compound & symmetry & theory & result \\
\hline
Hf8C3N4 & C2/m, #12 & r2SCAN & interband ε_2 at 3 eV 7.5; interband ε_2 at 5 eV 6.3 \\
Au2BaGe2 & I4/mmm, #139 & r2SCAN & interband ε_2 at 0.5 eV 36; interband ε_2 at 0.75 eV 19; interband ε_2 at 1 eV 13; interband ε_2 at 1.25 eV 7.9; interband ε_2 at 1.5 eV 8.0; interband ε_2 at 2 eV 14 \\
In2Sr3Ge & Cmcm, #63 & r2SCAN & interband ε_2 at 0.5 eV 12; interband ε_2 at 0.75 eV 10; interband ε_2 at 1 eV 14; interband ε_2 at 1.25 eV 12; interband ε_2 at 1.5 eV 15; interband ε_2 at 2 eV 18 \\
AlAu2Nb2 & Cmmm, #65 & r2SCAN & interband ε_2 at 0.5 eV 61; interband ε_2 at 0.75 eV 40; interband ε_2 at 1 eV 30; interband ε_2 at 1.25 eV 25; interband ε_2 at 1.5 eV 23; interband ε_2 at 2 eV 21 \\
Zn2IrZr3 & P-3m1, #164 & r2SCAN & interband ε_2 at 0.5 eV 49; interband ε_2 at 0.75 eV 55; interband ε_2 at 1 eV 42; interband ε_2 at 1.25 eV 32; interband ε_2 at 1.5 eV 28; interband ε_2 at 2 eV 21 \\
Ru5ZrHf4 & P4/mmm, #123 & r2SCAN & interband ε_2 at 3 eV 18; interband ε_2 at 5 eV 16 \\
Ir3TiLa2Si4 & P-4m2, #115 & r2SCAN & interband ε_2 at 0.5 eV 62; interband ε_2 at 0.75 eV 39; interband ε_2 at 1 eV 25; interband ε_2 at 1.25 eV 20; interband ε_2 at 1.5 eV 25; interband ε_2 at 2 eV 15 \\
Sc6C2OS3 & C2/m & r2SCAN & interband ε_2 at 0.5 eV 3.9; interband ε_2 at 0.75 eV 1.2; interband ε_2 at 1 eV 1.7; interband ε_2 at 1.25 eV 1.7; interband ε_2 at 1.5 eV 2.7; interband ε_2 at 2 eV 1.8 \\
In3Pd4CaBa2 & P-4m2, #115 & r2SCAN & interband ε_2 at 3 eV 7.8; interband ε_2 at 5 eV 3.8 \\
Ga2AgMg2 & P4/mbm, #127 & r2SCAN & interband ε_2 at 0.5 eV 19; interband ε_2 at 0.75 eV 14; interband ε_2 at 1 eV 31; interband ε_2 at 1.25 eV 32; interband ε_2 at 1.5 eV 45; interband ε_2 at 2 eV 30 \\
Ir3Rh3Ta2 & Pmmm, #47 & r2SCAN & interband ε_2 at 0.5 eV 11; interband ε_2 at 0.75 eV 17; interband ε_2 at 1 eV 34; interband ε_2 at 1.25 eV 40; interband ε_2 at 1.5 eV 24; interband ε_2 at 2 eV 30 \\
AlNiZr & P-62m, #189 & r2SCAN & interband ε_2 at 0.5 eV 20; interband ε_2 at 0.75 eV 36; interband ε_2 at 1 eV 33; interband ε_2 at 1.25 eV 32; interband ε_2 at 1.5 eV 28; interband ε_2 at 2 eV 27 \\
Zn6Ba2Ge3 & P-62m, #189 & r2SCAN & interband ε_2 at 0.5 eV 5.1; interband ε_2 at 0.75 eV 11; interband ε_2 at 1 eV 26; interband ε_2 at 1.25 eV 19; interband ε_2 at 1.5 eV 17; interband ε_2 at 2 eV 26 \\
Zn2Ag4La3 & C2/m, #12 & r2SCAN & interband ε_2 at 3 eV 5.6; interband ε_2 at 5 eV 5.2 \\
IrRuHf2 & Cmcm, #63 & r2SCAN & interband ε_2 at 3 eV 17; interband ε_2 at 5 eV 15 \\
SrGa4Al3 & P4/mmm & r2SCAN & interband ε_2 at 0.5 eV 80; interband ε_2 at 0.75 eV 60; interband ε_2 at 1 eV 36; interband ε_2 at 1.25 eV 29; interband ε_2 at 1.5 eV 23; interband ε_2 at 2 eV 24 \\